Simulation summary

tetragonal La2Pd2Ag (P4/mbm) by r²SCAN → La 5d orbital occupancy per atom 2.1, centre of gravity of the occupied La 5d states with respect to the Fermi energy -2.27 eV, La 4f orbital occupancy per atom 0.2, centre of gravity of the occupied La 4f states with respect to the Fermi energy -2.38 eV, Pd 4d orbital occupancy per atom 9.2, centre of gravity of the occupied Pd 4d states with respect to the Fermi energy -3.33 eV
Tl2HgUI6 (P1) by r2SCAN+U → Tl 6s orbital occupancy per atom 2.0, centroid of the occupied Tl 6s PDOS (E_VBM = 0) -3.88 eV, Tl 6p orbital occupancy per atom 0.9, Hg 5d orbital occupancy per atom 10, centroid of the occupied Hg 5d PDOS (E_VBM = 0) -4.52 eV, U 6d orbital occupancy per atom 2.4
La4RhPtTe2 (P2/m) by r2SCAN+rVV10 → Pt 5d orbital occupancy per atom 8.9, centre of gravity of the occupied Pt 5d states with respect to the Fermi energy -3.67 eV, Te 5s orbital occupancy per atom 1.6, centre of gravity of the occupied Te 5s states with respect to the Fermi energy -11.41 eV, Te 5p orbital occupancy per atom 4.4, centre of gravity of the occupied Te 5p states with respect to the Fermi energy -3.08 eV
trigonal RbTlMn2Br8 (P-3) by r2SCAN+U+rVV10 → Rb 4p orbital occupancy per atom 6.0, centroid of the occupied Rb 4p PDOS (E_VBM = 0) -9.69 eV, Tl 6s orbital occupancy per atom 1.2, centroid of the occupied Tl 6s PDOS (E_VBM = 0) -6.38 eV, Tl 6p orbital occupancy per atom 1.4, Mn 3d orbital occupancy per atom 5.2
trigonal KVTeO6 (P-31c) by r²SCAN → Te 5p orbital occupancy per atom 1.2, centroid of the occupied Te 5p PDOS (E_VBM = 0) -4.81 eV, O 2p orbital occupancy per atom 4.9, centroid of the occupied O 2p PDOS (E_VBM = 0) -1.89 eV
orthorhombic Cs2CaCl3F (Immm) by r2SCAN+rVV10 → Cs 5p orbital occupancy per atom 6.0, centroid of the occupied Cs 5p PDOS (E_VBM = 0) -5.69 eV, Cl 3p orbital occupancy per atom 5.8, centroid of the occupied Cl 3p PDOS (E_VBM = 0) -0.59 eV, F 2p orbital occupancy per atom 5.8, centroid of the occupied F 2p PDOS (E_VBM = 0) -1.69 eV
RbLi6NpO6 (R-3m) by r2SCAN+U → O 2p orbital occupancy per atom 5.1, centroid of the occupied O 2p PDOS (E_VBM = 0) -2.93 eV
tetragonal Zr4PdGa (I422) by r²SCAN → Zr 4d orbital occupancy per atom 3.0, centre of gravity of the occupied Zr 4d states with respect to the Fermi energy -1.38 eV, Pd 4d orbital occupancy per atom 9.1, centre of gravity of the occupied Pd 4d states with respect to the Fermi energy -4.12 eV, Ga 4s orbital occupancy per atom 1.2, centre of gravity of the occupied Ga 4s states with respect to the Fermi energy -6.76 eV
La4FeAu (C2/c) by r²SCAN → Au 5d orbital occupancy per atom 9.5, centre of gravity of the occupied Au 5d states with respect to the Fermi energy -4.88 eV
Ba5In2 (C2/c) by r²SCAN → Ba 5p orbital occupancy per atom 6.0, centre of gravity of the occupied Ba 5p states with respect to the Fermi energy -14.36 eV, In 5s orbital occupancy per atom 1.7, centre of gravity of the occupied In 5s states with respect to the Fermi energy -4.75 eV, In 5p orbital occupancy per atom 3.5, centre of gravity of the occupied In 5p states with respect to the Fermi energy -0.59 eV
YMgRh2 (P4/mmm) by r²SCAN → Y 4d orbital occupancy per atom 2.2, centre of gravity of the occupied Y 4d states with respect to the Fermi energy -2.56 eV, Rh 4d orbital occupancy per atom 8.6, centre of gravity of the occupied Rh 4d states with respect to the Fermi energy -2.02 eV
C6H8F12N4Ta2 (P21/c) by r2SCAN+rVV10 → H 1s orbital occupancy per atom 0.6, centroid of the occupied H 1s PDOS (E_VBM = 0) -7.82 eV, F 2p orbital occupancy per atom 5.5, centroid of the occupied F 2p PDOS (E_VBM = 0) -4.22 eV